Calculations on NbAg4 (#87) with vdW-DF2 yield a V/N of 20 A^3/atom.